Calculated properties

CsCNS (Pnma, #62), (100)-oriented surface, thickness t = 12.3 Å; r2SCAN meta-GGA; ionization potential: 5.8 eV
TiSiC2 (P63mc), (11-20) surface, 6.5 Å film; GGA-PBE; ionization potential: 4.4 eV
Bi6Te5SSe3, sheet; GGA-PBE (remark: doubtful); ionization potential: 5.9 eV
Sb2Te3 (R-3m, #166), 2D slab, 1L nanosheet; HSE06 hybrid DFT; ionization potential: 5.1 eV
anti-CdCl2-type Cs2O (R-3m), (11-20) surface, 10.3 Å film; SCAN; ionization potential: 2.2 eV
massicot (PbO), 2D slab, 1L nanosheet; r2SCAN meta-GGA; ionization potential: 5.0 eV
InTe (R3m), sheet, 2 layers; HSE06 hybrid DFT (remark: doubtful); ionization potential: 5.4 eV
chalcopyrite AgGaSe2, (110)-oriented surface, thickness t = 6.3 Å; vdW-DF2; ionization potential: 6.0 eV